[transition-state theory on rev-vdW-DF2//r2SCAN+rVV10] amorphous SiO2 surface with an OH density of 4.1 nm⁻², reaction O-H* + AlEt3 → O-AlEt2* + C2H6 (AlEt3 = triethylaluminium) at a full inhibitor layer of (dimethylamino)trimethylsilane (bound by SiMe3(NMe2) + H* → SiC3H9* + C2H7N; 2.8 per nm²), at a gas pressure of 10 Pa, in a 1.45 nm² simulation cell (remark: not checked against measurements; one patch of a glass that a learned potential made; the slab has a lower form; with estimated vibrations): log10 of the site-normalised net rate (s⁻¹) at 150 °C, parallel reactions not considered = -17.7, log10 of the site-normalised net rate (s⁻¹) at 250 °C, parallel reactions not considered = -15.0, log10 of the site-normalised net rate (s⁻¹) at 350 °C, parallel reactions not considered = -13.1
[transition-state theory on r2SCAN+rVV10] clean Mo(110), reaction SiMe2(C2H4CF3)(NMe2) → C7H15F3NSi* + H* (by C-H scission; SiMe2(C2H4CF3)(NMe2) = (dimethylamino)dimethyl(3,3,3-trifluoropropyl)silane), at a gas pressure of 10 Pa, in a 1.12 nm² simulation cell (remark: this method missed its lab check on sticking probabilities; assumes that the H is carried off): log10 of the site-normalised net rate (s⁻¹) at 150 °C, parallel reactions not considered = 4.3, log10 of the site-normalised net rate (s⁻¹) at 250 °C, parallel reactions not considered = 4.2, log10 of the site-normalised net rate (s⁻¹) at 350 °C, parallel reactions not considered = 4.2, log10 of the site-normalised net rate (s⁻¹) at 450 °C, parallel reactions not considered = 4.0
[transition-state theory on r2SCAN+rVV10] amorphous Si3N4 with 4.3 F and 4.3 NH per nm², reaction RuO4 → RuO3* + O* (with further changes of bonds, opening one of the surface's Si-N bonds), 1.16 nm² cell, gas at 10 Pa (remark: this method missed its lab check on sticking probabilities; a higher saddle may lie on the way; an unconfirmed saddle; an upper limit; its edge-sharing tetrahedra may be unusually reactive; one patch of a glass that a learned potential made; other bonds change too; the slab has a lower form; with estimated vibrations): log10 of the site-normalised net rate (s⁻¹) at 150 °C, parallel reactions not considered = -6.4, log10 of the site-normalised net rate (s⁻¹) at 250 °C, parallel reactions not considered = -5.2, log10 of the site-normalised net rate (s⁻¹) at 350 °C, parallel reactions not considered = -4.4, log10 of the site-normalised net rate (s⁻¹) at 450 °C, parallel reactions not considered = -3.9
[transition-state theory on optB88-vdW//r2SCAN+rVV10] amorphous HfO2 surface with an OH density of 6.7 nm⁻², reaction O-H* + HfCp(OMe)3 → O-Hf(C5H5)(OMe)2* + MeOH (HfCp(OMe)3 = (cyclopentadienyl)trimethoxohafnium), at a gas pressure of 10 Pa, in a 1.19 nm² simulation cell (remark: r2SCAN+rVV10 missed its lab check on sticking probabilities; includes a surface proton's move; one patch of a glass that a learned potential made): log10 of the site-normalised net rate (s⁻¹) at 150 °C, parallel reactions not considered = 3.6, log10 of the site-normalised net rate (s⁻¹) at 250 °C, parallel reactions not considered = 4.1, log10 of the site-normalised net rate (s⁻¹) at 350 °C, parallel reactions not considered = 4.1, log10 of the site-normalised net rate (s⁻¹) at 450 °C, parallel reactions not considered = 4.0
[transition-state theory on r2SCAN+rVV10] amorphous TiO2 with 4.1 OH per nm², reaction Hf(OiPr)4 → Hf(OiPr)3* + OiPr* (Hf(OiPr)4 = tetraisopropoxohafnium), 1.46 nm² cell, gas at 10 Pa (remark: this method missed its lab check on sticking probabilities; a lower path may exist; one patch of a glass that a learned potential made; the product can fall back, so it assumes a further step that takes 1 s): log10 of the site-normalised net rate (s⁻¹) at 150 °C, parallel reactions not considered = -6.4, log10 of the site-normalised net rate (s⁻¹) at 250 °C, parallel reactions not considered = -4.9, log10 of the site-normalised net rate (s⁻¹) at 350 °C, parallel reactions not considered = -3.8, log10 of the site-normalised net rate (s⁻¹) at 450 °C, parallel reactions not considered = -3.1
[transition-state theory on rev-vdW-DF2//r2SCAN+rVV10] clean Ru(0001), reaction Ru(C6H6)(chd) → C12H13Ru* + H* (by C-H scission; Ru(C6H6)(chd) = (benzene)(1,3-cyclohexadiene)ruthenium) at a full inhibitor layer of acetic acid (bound by AcOH → C2H3O2* + ½ H2; 7.6 per nm²), less one molecule per cell,, at a gas pressure of 10 Pa, in a 1.57 nm² simulation cell (remark: not checked against measurements; assumes that the H is carried off; with estimated vibrations): log10 of the site-normalised net rate (s⁻¹) at 150 °C, parallel reactions not considered = -24.9, log10 of the site-normalised net rate (s⁻¹) at 250 °C, parallel reactions not considered = -20.4, log10 of the site-normalised net rate (s⁻¹) at 350 °C, parallel reactions not considered = -17.3
[transition-state theory on optB88-vdW//r2SCAN+rVV10] clean Si(100)-p(2×2) with buckled dimers, reaction AsH3 → AsH2* + H*, at a gas pressure of 10 Pa, in a 1.18 nm² simulation cell (remark: r2SCAN+rVV10 missed its lab check on sticking probabilities; a by-product's leaving isn't counted; a lower path may exist): log10 of the site-normalised net rate (s⁻¹) at 150 °C, parallel reactions not considered = 4.5, log10 of the site-normalised net rate (s⁻¹) at 250 °C, parallel reactions not considered = 4.4, log10 of the site-normalised net rate (s⁻¹) at 350 °C, parallel reactions not considered = 4.2, log10 of the site-normalised net rate (s⁻¹) at 450 °C, parallel reactions not considered = 2.4
[transition-state theory on rev-vdW-DF2//r2SCAN+rVV10] Cu2O(100) with 5.6 bridging OH per nm² (a model of copper's native oxide), reaction CoCp(CO)2 → C7H4CoO2* + H* (by C-H scission; CoCp(CO)2 = dicarbonyl(cyclopentadienyl)cobalt), 1.43 nm² cell, gas at 10 Pa (remark: this method missed its lab check on sticking probabilities; a by-product's leaving isn't counted; the product can fall back, so it assumes a further step that takes 1 s; with estimated vibrations): log10 of the site-normalised net rate (s⁻¹) at 150 °C, parallel reactions not considered = -8.4, log10 of the site-normalised net rate (s⁻¹) at 250 °C, parallel reactions not considered = -7.1, log10 of the site-normalised net rate (s⁻¹) at 350 °C, parallel reactions not considered = -7.8, log10 of the site-normalised net rate (s⁻¹) at 450 °C, parallel reactions not considered = -8.6
[transition-state theory on optB88-vdW//r2SCAN+rVV10] clean Co(0001), reaction Mo(MeCp)(CO)2(NO) → Mo(MeCp)(CO)2* + NO* (Mo(MeCp)(CO)2(NO) = dicarbonyl(methylcyclopentadienyl)(nitrosyl)molybdenum), at a gas pressure of 10 Pa, in a 0.84 nm² simulation cell (remark: r2SCAN+rVV10 missed its lab check on sticking probabilities; a higher saddle may lie on the way; other bonds change too; the product can fall back, so it assumes a further step that takes 1 s; with estimated vibrations): log10 of the site-normalised net rate (s⁻¹) at 150 °C, parallel reactions not considered = 3.1, log10 of the site-normalised net rate (s⁻¹) at 250 °C, parallel reactions not considered = 2.7, log10 of the site-normalised net rate (s⁻¹) at 350 °C, parallel reactions not considered = 2.4, log10 of the site-normalised net rate (s⁻¹) at 450 °C, parallel reactions not considered = 2.2
[transition-state theory on ωB97M-V//r2SCAN+rVV10] amorphous Ta2O5 surface with an OH density of 4.7 nm⁻², reaction [C2H5O]* + HfCl4 → Cl* + [C2H5O]HfCl3 at a full inhibitor layer of ethanol (bound by EtOH + OH* → C2H5O* + H2O; 4.7 per nm²), at a gas pressure of 10 Pa, in a 1.27 nm² simulation cell (remark: not checked against measurements; from a constrained structure, not a true saddle; in the adsorbed product the ligand only bridges to the surface; one patch of a glass that a learned potential made; the products lie above the transition state; the slab has a lower form; the top may be a constrained point on the way into the layer; with estimated vibrations): log10 of the site-normalised net rate (s⁻¹) at 150 °C, parallel reactions not considered = 2.9, log10 of the site-normalised net rate (s⁻¹) at 250 °C, parallel reactions not considered = 2.3, log10 of the site-normalised net rate (s⁻¹) at 350 °C, parallel reactions not considered = 1.8
[transition-state theory on rev-vdW-DF2//r2SCAN+rVV10] bare W(110), reaction HfCp(NMe2)3 → Hf(C5H5)(NMe2)2* + NMe2* (HfCp(NMe2)3 = (cyclopentadienyl)tris(dimethylamido)hafnium) at a full inhibitor layer of trimethoxy(propyl)silane (bound by Si(nPr)(OMe)3 → SiC5H13O2* + CH2O* + ½ H2; 2.0 per nm²), 1.48 nm² cell, gas at 10 Pa (remark: not checked against measurements; from a constrained structure, not a true saddle; the final products' energy is unknown; the inhibitors move aside, over an unknown barrier; with estimated vibrations): log10 of the site-normalised net rate (s⁻¹) at 150 °C, parallel reactions not considered = -46.9, log10 of the site-normalised net rate (s⁻¹) at 250 °C, parallel reactions not considered = -39.3, log10 of the site-normalised net rate (s⁻¹) at 350 °C, parallel reactions not considered = -34.1
[transition-state theory on optB88-vdW//r2SCAN+rVV10] amorphous Al2O3 surface with an OH density of 7.2 nm⁻², reaction O-H* + MoCp2H2 → O-MoH2(C5H5)* + CpH (MoCp2H2 = bis(cyclopentadienyl)dihydridomolybdenum) at a full inhibitor layer of acetylacetone (enol) (bound by Hacac + OH* → C5H7O2* + H2O; 3.6 per nm²), at a gas pressure of 10 Pa, in a 1.11 nm² simulation cell (remark: not checked against measurements; from a constrained structure, not a true saddle; one patch of a glass that a learned potential made; the final products' energy is unknown; the slab has a lower form; with estimated vibrations): log10 of the site-normalised net rate (s⁻¹) at 150 °C, parallel reactions not considered = -48.3, log10 of the site-normalised net rate (s⁻¹) at 250 °C, parallel reactions not considered = -39.3, log10 of the site-normalised net rate (s⁻¹) at 350 °C, parallel reactions not considered = -33.1
[transition-state theory on rev-vdW-DF2//r2SCAN+rVV10] clean TiN (100) facet, reaction HfCl4 → HfCl3* + Cl* at a full inhibitor layer of acetylacetone (enol) (bound by Hacac → C5H7O2* + ½ H2; 3.4 per nm²), less one molecule per cell,, at a gas pressure of 10 Pa, in a 1.78 nm² simulation cell (remark: not checked against measurements; from a constrained structure, not a true saddle; the rate leaves out the wait in a deeper state, so may be far too fast; the top may be a constrained point on the way into the layer; with estimated vibrations): log10 of the site-normalised net rate (s⁻¹) at 150 °C, parallel reactions not considered = 4.2, log10 of the site-normalised net rate (s⁻¹) at 250 °C, parallel reactions not considered = 4.1, log10 of the site-normalised net rate (s⁻¹) at 350 °C, parallel reactions not considered = 3.9
[transition-state theory on rev-vdW-DF2//r2SCAN+rVV10] amorphous InGaZnO4 with 6.9 OH per nm², reaction [C4H9S]* + Ru(tmm)(CO)3 → [C4H9S]Ru(tmm)(CO)2* + CO (Ru(tmm)(CO)3 = tricarbonyl(trimethylenemethane)ruthenium) at a full inhibitor layer of butanethiol (bound by BuSH + OH* → C4H9S* + H2O; 5.2 per nm²), 1.16 nm² cell, gas at 10 Pa (remark: not checked against measurements; a higher saddle may lie on the way; from a constrained structure, not a true saddle; one patch of a glass that a learned potential made; the slab has a lower form; with estimated vibrations): log10 of the site-normalised net rate (s⁻¹) at 150 °C, parallel reactions not considered = -32.2, log10 of the site-normalised net rate (s⁻¹) at 250 °C, parallel reactions not considered = -26.1, log10 of the site-normalised net rate (s⁻¹) at 350 °C, parallel reactions not considered = -22.0
[transition-state theory on rev-vdW-DF2//r2SCAN+rVV10] clean Cu(111), reaction Ru(tmm)(CO)3 → Ru(CO)3* + tmm* (Ru(tmm)(CO)3 = tricarbonyl(trimethylenemethane)ruthenium) at a full inhibitor layer of butylamine (bound by BuNH2 → C4H10N* + ½ H2; 6.1 per nm²), at a gas pressure of 10 Pa, in a 1.48 nm² simulation cell (remark: not checked against measurements; a surface atom is drawn up, over an unknown barrier; from a constrained structure, not a true saddle; its electronic state is in doubt; the final products' energy is unknown; with estimated vibrations): log10 of the site-normalised net rate (s⁻¹) at 150 °C, parallel reactions not considered = -36.2, log10 of the site-normalised net rate (s⁻¹) at 250 °C, parallel reactions not considered = -29.3, log10 of the site-normalised net rate (s⁻¹) at 350 °C, parallel reactions not considered = -24.7
[transition-state theory on rev-vdW-DF2//r2SCAN+rVV10] clean Pt(111), reaction Ru(dmbd)(CO)3 → Ru(dmbd)(CO)2* + CO* (Ru(dmbd)(CO)3 = tricarbonyl(2,3-dimethylbutadiene)ruthenium), at a gas pressure of 10 Pa, in a 1.07 nm² simulation cell (remark: this method missed its lab check on sticking probabilities; its electronic state is in doubt; the adsorbed molecule has a nearly broken bond): log10 of the site-normalised net rate (s⁻¹) at 150 °C, parallel reactions not considered = 4.2, log10 of the site-normalised net rate (s⁻¹) at 250 °C, parallel reactions not considered = 4.1, log10 of the site-normalised net rate (s⁻¹) at 350 °C, parallel reactions not considered = 4.1, log10 of the site-normalised net rate (s⁻¹) at 450 °C, parallel reactions not considered = 4.1
[transition-state theory on r2SCAN+rVV10] bare (001) face of TiSi2 in the C54 structure (Strukturbericht notation), reaction [C2H3O2]* + Hf(NMe2)4 → NMe2* + [C2H3O2]Hf(NMe2)3* (Hf(NMe2)4 = tetrakis(dimethylamido)hafnium) at a full inhibitor layer of acetic acid (bound by AcOH → C2H3O2* + H*; 3.2 per nm²), at a gas pressure of 10 Pa, in a 1.57 nm² simulation cell (remark: not checked against measurements; from a constrained structure, not a true saddle; the product can fall back, so it assumes a further step that takes 1 s; the slab has a lower form; with estimated vibrations): log10 of the site-normalised net rate (s⁻¹) at 150 °C, parallel reactions not considered = -16.3, log10 of the site-normalised net rate (s⁻¹) at 250 °C, parallel reactions not considered = -17.1, log10 of the site-normalised net rate (s⁻¹) at 350 °C, parallel reactions not considered = -17.6
[transition-state theory on rev-vdW-DF2//r2SCAN+rVV10] hydroxylated monoclinic ZrO2(-111), with 4.5 bridging OH per nm², reaction O-[C5H13O2Si]* + Ru(EtCp)2 → O-Ru(EtCp)* + [C5H13O2Si]EtCp* (Ru(EtCp)2 = bis(ethylcyclopentadienyl)ruthenium) at a full inhibitor layer of trimethoxy(propyl)silane (bound by Si(nPr)(OMe)3 + H* → SiC5H13O2* + CH4O; 2.3 per nm²), less one molecule per cell,, 1.33 nm² cell, gas at 10 Pa (remark: not checked against measurements; the product can fall back, so it assumes a further step that takes 1 s; with estimated vibrations): log10 of the site-normalised net rate (s⁻¹) at 150 °C, parallel reactions not considered = -46.6, log10 of the site-normalised net rate (s⁻¹) at 250 °C, parallel reactions not considered = -40.6, log10 of the site-normalised net rate (s⁻¹) at 350 °C, parallel reactions not considered = -36.5
[transition-state theory on r2SCAN+rVV10] amorphous MoO3 with 4.1 OH/nm² (model of the native oxide on Mo), reaction O-H* + MoCl5 → O-MoCl4* + HCl at a full inhibitor layer of ethanol (bound by EtOH + OH* → C2H5O* + H2O; 3.4 per nm²), at a gas pressure of 10 Pa, in a 1.46 nm² simulation cell (remark: not checked against measurements; from a constrained structure, not a true saddle; one patch of a glass that a learned potential made; the products lie above the transition state; with estimated vibrations): log10 of the site-normalised net rate (s⁻¹) at 250 °C, parallel reactions not considered = 3.1, log10 of the site-normalised net rate (s⁻¹) at 400 °C, parallel reactions not considered = 3.2, log10 of the site-normalised net rate (s⁻¹) at 550 °C, parallel reactions not considered = 2.6
[transition-state theory on ωB97M-V//r2SCAN+rVV10] AlN(0001), with NH2 on three in four of the top Al atoms and NH3 on the rest, reaction Hacac → C5H7O2* + H* (Hacac = acetylacetone (enol)), 1.00 nm² cell, gas at 10 Pa (remark: r2SCAN+rVV10 missed its lab check on sticking probabilities; from a constrained structure, not a true saddle; the polar slab has an unscreened field; the product can fall back, so it assumes a further step that takes 1 s; with estimated vibrations): log10 of the site-normalised net rate (s⁻¹) at 150 °C, parallel reactions not considered = -7.3, log10 of the site-normalised net rate (s⁻¹) at 250 °C, parallel reactions not considered = -8.4, log10 of the site-normalised net rate (s⁻¹) at 350 °C, parallel reactions not considered = -9.1, log10 of the site-normalised net rate (s⁻¹) at 450 °C, parallel reactions not considered = -9.6